RbK2(SeO3)F in Cm, #8 was studied in r2SCAN, where its E_form equals -1.9 eV/atom. Within PBEsol, A15 Nb3Sb is found to have an ω_log of 19.6 meV and a product λ⟨ω²⟩ of EPC constant and mean square phonon frequency of 149 meV². BiSbO3 in P21/c was studied in r2SCAN+rVV10, where its E_form equals -1.4 eV/atom. LiSc3O4 in Pm-3m, #221 was studied in r2SCAN, where its root-mean-square Fermi speed ⟨v_F²⟩^(1/2) equals 7.86 10⁵ m/s. KSbI4 in C2/m, #12 was studied in a calculation of effective masses (r2SCAN on HSE06+D3's structure, without spin-orbit coupling), where its energy separation between the VBM and the opposite-spin valence band edge equals 0.00 eV. K2TiSi4O11 in I4, #79 was studied in HSE06, where its theoretical electronic band gap equals 5.7 eV. wolframite-type scandium tantalate in P2/c, #13 was studied in r2SCAN+rVV10, where its E_form equals -3.5 eV/atom. KNa3H4 in Pm-3m, #221 was studied in HSE06+D3, where its E_form equals -0.2 eV/atom.